First-principles data

## ErCu4Au [F-43m], (111) surface, ending in 3 Cu over Er
r²SCAN results
E<sub>vac</sub> − E<sub>F</sub>: 4.73 eV

## Sr2Ni(SeO3)3 [P-1], (1-10) surface, ending in O over SeO, from the bulk band edges
HSE results
CBM depth below vacuum: 2.14 eV

## hexagonal GaSe [P-6m2]
r2SCAN+rVV10 results
E<sub>exf</sub>: 15.0 meV/Å^2
E<sub>exf</sub> per atom: 46 meV atom⁻¹
monolayer ionization energy: 6.07 eV
electron affinity of the monolayer: 3.52 eV

## tetragonal GaN<sub>4</sub>PZn<sub>2</sub> [I-4], Eu-on-Zn substitution, crystallographic site 2c, frac. coords. [0, 0.5, 0.25]
r2SCAN with HSE06 band edges results
number of unpaired electrons in the +1 charge state: 6
number of unpaired electrons in the 0 charge state: 7